Simulation summary

1. cubic OsBa2H6 (Fm-3m): HSE E_form -0.64 eV per atom
2. orthorhombic Mg3Te2Se (Immm): SevenNet-l3i5 (machine-learned potential) E_form -0.92 eV per atom
3. MgLu2O4 (Cmce), on the lattice of MgLa2O4: GGA-PBEsol theoretical bandgap 2.81 eV
4. chalcopyrite-type ZnSiP2, -1% uniaxial deformation along [110]: HSE average volume per atom 18.9 Å3/atom
5. rhombohedral Al4InN2P3 (R3m), +2% biaxial strain parallel to (10-10): GGA-PBEsol (remark: without LO-TO splitting) highest optical phonon frequency at Γ 674 cm⁻¹
6. tetragonal YLiTe2 (I41/amd): GGA-PBEsol direction-averaged hole mass mh (harmonic mean) 0.320 m0, shear modulus (VRH average) 25.07 GPa, VRH-averaged elastic modulus E 62.52 GPa, second-order elastic constant C11 111.5 GPa, second-order elastic constant C12 18.93 GPa
7. Sr2MgAg (P4mm): r²SCAN average DOS within approximately ±0.2 eV of the Fermi level 0.527 states/eV per atom, ⟨vF⟩ 5.170 10⁵ m/s, intraband plasma frequency ωp (isotropic average) 3.854 eV, Drude ħω_p (ab-plane component) 3.736 eV, Drude ħω_p (c-axis component) 4.080 eV, direction-averaged resistivity scaling figure of merit (ρ0λ) 21.68 10⁻¹⁶ Ω m²
8. SnNiSb (F-43m): MACE-MPA-0 (machine-learned potential) E_form -0.10 eV per atom
9. cubic K2SiCl6 (Fm-3m): PET-OMat-S (machine-learned potential) B0 12 GPa
10. orthorhombic Al2NP (Pmn21), under 3 GPa pressure: B3LYP theoretical minimum direct energy gap 1.677 eV
11. rhombohedral Ba3Sb2O8 (R-3m), +1.2% biaxial strain parallel to (0001): GGA-PBEsol average volume per atom 17.5 Å3/atom
12. tetragonal AgMgKTe2 (I-4m2): HSE theoretical minimum direct energy gap 2.321 eV
13. monoclinic Cu2MgGeTeSe3 (Cm): r²SCAN mean separation ⟨d⟩ between selenium and its 4 closest neighbors 2.464 Å, mean separation ⟨d⟩ between tellurium and its 4 closest neighbors 2.623 Å
14. tetragonal Bi4Sr3BaCs4 (I-42m), (001)-plane biaxial strain: +1.6%, cell clamped out of plane: GGA-PBEsol lowest optical phonon frequency at Γ (imaginary shown as negative) 22.09 cm⁻¹
15. monoclinic Ni2Co2Cr (C2/m): rVV10 (remark: doubtful: it includes the strain energy of another functional's geometry) E_form 0.05 eV per atom
16. monoclinic PbMg2SeS2 (C2/m): MACE-MPA-0+D3(BJ) (machine-learned potential) shear sound speed (polycrystalline) 2.638 km s⁻¹, elastic-constant Debye temperature TD 316.9 K